compound; symmetry; functional; average vacancy-set energy [eV]
HfCu2Al5; I4/mmm; DFT (r2SCAN); -0.03
tetragonal Sc2MgAl5; P4/mmm; DFT (r2SCAN); 1.38
tetragonal Mn2OsGe5; P-4n2; DFT (r2SCAN); 0.28
Ho3Tl5; Cmcm; DFT (r2SCAN); 0.57
orthorhombic Th2ZnGa3; Fmmm; DFT (r2SCAN); 2.35
CsCl-type GdRh; -; DFT (r2SCAN); 1.50
LaRu4Sb12; Im-3; DFT (PBEsol); 2.40
Fe5Ni6Ge; Immm; DFT (r2SCAN); 1.38
hexagonal Na2Rh12Si7; P-6; DFT (r2SCAN); 1.37
orthorhombic RhPd2Bi; Pmma; r2SCAN+rVV10; 0.56
orthorhombic LaMnSi2; Cmcm; DFT (r2SCAN); 1.08
CoBe3; I4/mmm; DFT (r2SCAN); 1.64
orthorhombic FeGaAl; Pmmm; DFT (r2SCAN); 1.76
monoclinic HfNi3Ge2; C2/m; DFT (r2SCAN); 1.04
orthorhombic Mg2Au; Pnma; DFT (r2SCAN); 0.85
hexagonal Pt2GaSb; P-6m2; DFT (r2SCAN); 1.04